vdW-DF-C09 predicts that a neutral Al-on-Ir antisite (site 3 of 3) in La2Ir4AlSn3 in P-4m2 (30-atom cell, from the pure elements) (remark: doubtful: it includes the strain energy of another functional's geometry) has a formation energy of 0.5 eV. r2SCAN meta-GGA predicts that Ti2CoGe in Pmc21 has a density of states within about 0.4 eV of the Fermi level of 0.824 states/eV per atom.